Calculated properties

According to HSE06 hybrid DFT, Ge₅Si₃ [P3m1, trigonal] (ε = +1% along [112̄0], all other strain components zero) has a calculated smallest direct gap of 0.767 eV.